Computed values

triclinic AsNOTh2 in P1, No. 1 | DFT-PBEsol | direction-averaged hole mass mh (harmonic mean): 0.836 m_e | Hill-averaged shear modulus GH: 72.94 GPa | E_VRH: 185.9 GPa | maximum zone-centre vibrational frequency of the computational cell: 531.8 cm-1 | total energy with respect to the P3m1-ordered phase: 0.182 meV atom⁻¹ | Poisson's ratio νH in the Hill approximation: 0.274
monoclinic Cr2Ga2S5Se in Cm, No. 8, alternating spin-up and spin-down (001) planes | PBEsol+SOC | largest local magnetic moment (spin contribution): 2.863 Bohr magnetons | largest orbital moment magnitude on any atom: 0.023 Bohr magnetons